First-principles data

r²SCAN+rVV10//rev-vdW-DF2 run on *CH3CH2CH3 → *CH3CH2CH2 + *H over W(110) (remark: not checked against measurements) finished: energy of reaction with all species adsorbed separately = -1.11 eV
HSE06-D3(BJ)//r²SCAN+rVV10 run on Si(111) surface with each topmost Si atom bonded to one H atom, etch step (*Si)3SiBr + Br2(g) → (*Si)2SiBr2 + *SiBr (Br2 breaking the Si-Si back bond), lateral cell size: 1.15 nm² (remark: not checked against measurements; a ligand bridges two atoms, which the equation doesn't show; other bonds change too) finished: E_rxn (product minus isolated reactants) = 0.95 eV
RPBE//rev-vdW-DF2 run on fragmentation of surface-bound Co(CH3N(CH2)CH2CH2N(CH3)CH3) into adsorbed atomic cobalt and adsorbed CH3N(CH2)CH2CH2N(CH3)CH3 on the silicon-terminated CoSi2(111) facet (remark: this method puts whole depositions too far uphill) finished: energy of reaction with all species adsorbed separately = 0.44 eV
r²SCAN+rVV10 run on amorphous WO3 surface bearing 4.1 OH groups per square nanometer, a model of the native oxide on W metal, reaction MoCl5 → MoCl4* + Cl*, 1.46 nm² periodic slab model (remark: not checked against measurements; one patch of a glass that a learned potential made) finished: energy change of reaction from isolated reactants to adsorbed products = -1.09 eV
r²SCAN+rVV10//rev-vdW-DF2 run on the reaction AlHF* → AlH* + F* on Ru(0001) (remark: this method puts whole depositions too far uphill) finished: energy of reaction with all species adsorbed separately = 1.77 eV
r²SCAN+rVV10 run on Cu2O(100) with 5.6 bridging OH per nm² (a model of copper's native oxide), reaction O-H* + MoCl5 → O-MoCl4* + HCl at a full inhibitor layer of (dimethylamino)trimethylsilane (bound by SiMe3(NMe2) + H* → SiC3H9* + C2H7N; 2.8 per nm²), 1.43 nm² cell (remark: not checked against measurements) finished: reaction energy from the separated reactants to the separated products = 0.37 eV
r²SCAN on r²SCAN+rVV10 geometries run on hydrogenated a-Si containing 10 atomic percent hydrogen (represented by H12Si108), reaction Si-Si + HF → Si-F + H-Si of one molecule with one Si-Si bond, on average for 2 bonds taken as representative (remark: the same calculation in r2SCAN+rVV10 missed its lab check on reaction energies; a learned potential made the glass; some cells of the glass have a lower form; many such bonds gave no path) finished: reaction energy ΔE referenced to the isolated molecule and the bare glass, negative if favorable = -0.03 eV
HSE06-D3(BJ)//r²SCAN+rVV10 with a ωB97M-V cluster correction run on Si0.5Ge0.5(100)-(2×1) with its dimer atoms each bearing one F, etch step (*Ge)2(*SiF)GeF + F(g) → (*Ge)2GeF2 + *SiF• (F• breaking the Ge-Si dimer bond, from the Ge side), in-plane supercell area: 1.22 nm2 (remark: not checked against measurements; one random arrangement of the alloy) finished: energy change from the separated reactants to the product = -3.10 eV
HSE06-D3(BJ)//r²SCAN+rVV10 run on OH-terminated amorphous SiO2 (4.1 OH nm⁻²), reaction O-[C4H12NSi]* + MoCp2H2 → O-MoH(C5H5)2* + [C4H12NSi]H (MoCp2H2 = bis(cyclopentadienyl)dihydridomolybdenum) at a full inhibitor layer of bis(dimethylamino)dimethylsilane (bound by SiMe2(NMe2)2 + H* → SiC4H12N* + C2H7N; 2.1 per nm²), 1.45 nm² periodic slab model (remark: not checked against measurements; one patch of a glass that a learned potential made; the slab has a lower form) finished: energy change of reaction from isolated reactants to adsorbed products = 0.93 eV, reaction energy from the separated reactants to the separated products = 1.46 eV
RPBE//rev-vdW-DF2 run on reaction SiF2N(CH3)2(a) → SiFN(CH3)2(a) + F(a) on RhSi(011) in the MnP structure with Si termination (axes b < a < c) (remark: not checked against measurements) finished: energy of reaction with all species adsorbed separately = -0.15 eV
optB88-vdW//r²SCAN+rVV10 run on bare Rh(111), reaction aniline → C6H6N* + H* (by C-H scission), 0.99 nm² cell (remark: not checked against measurements; its electronic state is in doubt; r2SCAN+rVV10's magnetism here may be an artefact) finished: energy change of reaction from isolated reactants to adsorbed products = -1.77 eV
optB88-vdW//r²SCAN+rVV10 run on clean (111) facet of Cu, reaction MoCl5 → MoCl4* + Cl* at a full inhibitor layer of acetic acid (bound by AcOH → C2H3O2* + ½ H2; 6.7 per nm²), less one molecule per cell,, 1.48 nm² periodic slab model (remark: not checked against measurements; the inhibitors move aside, over an unknown barrier) finished: energy change of reaction from isolated reactants to adsorbed products = -1.95 eV